Computed values

DFT (r2SCAN) predicts that a FePt gate electrode on a-ZrO₂ (remark: a learned potential made the glass; this method failed a lab check: effective work function on HfO₂) has an effective workfunction Φ_eff of 4.709 eV.

r2SCAN+rVV10 gives cubic Pb(100)/cubic V₃Ge(100) a work of separation per unit area of 2.24 J/m^2, a d_min (film–substrate) of 2.78 Å and a work function difference (Pb minus V₃Ge) of 0.06 eV.

r2SCAN+rVV10 with HSE06 band edges gives a hexagonal LaCu₂(10-10)/rhombohedral InGaZnO₄(11-20) stack (remark: this method failed a lab check: a barrier's change between two metals on one substrate) a Schottky barrier height for electrons of 0.11 eV and a Schottky barrier height for holes of 2.88 eV.

r2SCAN+rVV10 with HSE06 band edges gives cubic AlAs(110) with an orthorhombic CaSnO₃(001) overlayer a valence band discontinuity ΔEv (positive if higher in CaSnO₃) of -2.95 eV and a conduction band discontinuity ΔEc (positive if higher in CaSnO₃) of -0.72 eV.

DFT (r2SCAN) predicts that the YGa₂/GaN(0001) metal-semiconductor junction has an interfacial energy per unit area (γ_int) of 1.25 J/m^2.

r2SCAN+rVV10 with HSE06 band edges gives the TiN(001)–LiCl(001) interface a Schottky barrier height for electrons of 2.48 eV.

r2SCAN+rVV10 with HSE06 band edges gives hexagonal Li₃N(10-10) with an InSe(0001) (P6₃/mmc) overlayer a valence band discontinuity ΔEv (positive if higher in InSe) of -0.85 eV and a conduction band discontinuity ΔEc (positive if higher in InSe) of -1.74 eV.

a dielectric-dependent hybrid + spin-orbit coupling gives the BiInO₃–K₀.₅Ag₀.₅NbO₃ heterointerface, (001) orientation, at the in-plane lattice constant of NdScO₃ a valence band discontinuity ΔEv (positive if higher in BiInO₃) of 0.237 eV, a calculated band gap Eg of BiInO₃ of 3.551 eV and a calculated band gap Eg of K₀.₅Ag₀.₅NbO₃ of 2.705 eV.

r2SCAN+rVV10 gives cubic SnF₃(110)/orthorhombic PdP₂O₆(010) a d_min (film–substrate) of 2.05 Å.

HSE06 + spin-orbit coupling predicts that the AlAs₀.₈₇₅P₀.₁₂₅–Ge heterointerface, (110) orientation, at the in-plane lattice constant of GaAs has a valence band discontinuity ΔEv (positive if higher in AlAs₀.₈₇₅P₀.₁₂₅) of -1.310 eV, a calculated band gap Eg of AlAs₀.₈₇₅P₀.₁₂₅ of 1.987 eV and a calculated band gap Eg of Ge of 0.711 eV.

r2SCAN+rVV10 with HSE06 band edges gives a rhombohedral Pd₂₀Te₇(10-11)/orthorhombic Ta₃N₅(001) stack (remark: this method failed a lab check: a barrier's change between two metals on one substrate) a Schottky barrier height for electrons of 0.80 eV and a Schottky barrier height for holes of 1.43 eV.

r2SCAN+rVV10 gives monolayer GeSe on Cr(110) (remark: the sheet didn't stay whole) a rigid work of separation of 4.405 J/m^2, a monolayer–substrate separation of 1.984 Å, a contact work function of 4.945 eV and a change in E_vac after adding the 2D layer of -0.455 eV.

r2SCAN+rVV10 with HSE06 band edges predicts that Cmcm VB(010) on R3m BaTiO3(11-20) (remark: this method failed a lab check: a barrier's change between two metals on one substrate) has a Schottky barrier height for electrons of 0.23 eV and a Schottky barrier height for holes of 3.44 eV.

r2SCAN+rVV10 with HSE06 band edges predicts that the CuPd(110)–YVO₄(110) interface has a Schottky barrier height for electrons of 0.48 eV.

r2SCAN+rVV10 predicts that the AgMg(110)–NiGe(111) interface has an interface separation energy of 1.94 J/m^2, an adhesion energy Wad (capped at twice the metal's surface energy) of 1.94 J/m^2, a wetting angle θ of 38 degrees and an equilibrium interfacial distance d0 of 2.09 Å.

r2SCAN with HSE06 band edges gives a ScTi gate electrode on a-HfO₂ (remark: a learned potential made the glass; doubtful) a Schottky barrier height for holes of 4.52 eV.